Simulation summary

crystal  symmetry  expt.  functional  calculated VBM–CBM gap [eV]
I-copper tungsten selenide  -  -  HSE06+D3  1.85
Y₂S₃ (diyttrium trisulfide)  R3̄c, No. 167  Y2S3 (monoclinic, P21/m): band gap 2.58 eV  r2SCAN+rVV10  2.82